Q: What does HSE06 give for the (11-20) surface of WMoCrC3 (space group P3m1) (4.3 Å film)?
A: The calculated band gap is 0.0 eV.

Task: estimate the PET-OMat-S (machine-learned potential) result for the neutral B interstitial in Ca3Zn (space group No. 63) (supercell of 24 atoms, under calcium-rich conditions).
Answer: formation energy 1.1 eV

Task: estimate the PET-OMat-S (machine-learned potential) result for the (0001) surface of Ag3Zn3Al (space group P63/m) (8.9 Å film).
Answer: surface energy 0.6 J/m²

Task: estimate the PET-OMat-S (machine-learned potential) result for a neutral Cd monovacancy in YbCu4Cd (space group No. 216) (24 atoms per supercell, pure elements as reference).
Answer: formation energy 1.7 eV